Q: What does HSE06+D3(BJ) give for the rock-salt CsCl (1 1 0) surface (space group Fm3̄m) (slab thickness = 22.5 Å)?
A: The electron affinity is 1.07 eV.

Task: estimate the PBE+D3(BJ) result for an atomically thin sheet of trigonal BiSbI₆ (space group P312) (1L nanosheet).
Answer: calculated smallest direct gap 2.461 eV